{"compound": "CdSc2S4", "space_group": "Fd-3m, #227", "measured": "optical gap 2.3 eV (spinel, optical absorption)", "method": "B3LYP", "calculated band gap Eg [eV]": 2.31}
{"compound": "Mo2SSe3", "system": "sheet, +1.5% biaxial strain in its plane", "method": "DFT-PBE", "calculated band gap Eg [eV]": 1.25}
{"compound": "PtBiSb", "space_group": "R3, #146", "system": "-1.5% biaxial strain in the (0001) plane", "method": "DFT-PBEsol", "calculated band gap Eg [eV]": 0.00}
{"compound": "GeZnO2", "space_group": "Cmmm, #65", "method": "DFT-HSE06", "calculated band gap Eg [eV]": 1.41}